Simulation summary

Compound & Case & Functional & Remark & Work function with the adsorbate present [eV] \\
\hline
Ru(0001) surface with a 1/4 ML p(2×2) oxygen adlayer in hcp hollow sites & reacted BCl3 (split into BCl2 (on O and Ru) and Cl (on Ru)), coverage 0.99 per nm² & r2SCAN on r2SCAN+rVV10 geometries & other products may be lower & 5.37 \\
bare (110)-oriented molybdenum surface & reacted Sn(NMe2)4 (split into C4H12N2Sn (on Mo) and 2 × C2H6N (on Mo)), coverage 0.89 per nm² & r2SCAN on r2SCAN+rVV10 geometries & other products may be lower & 3.25 \\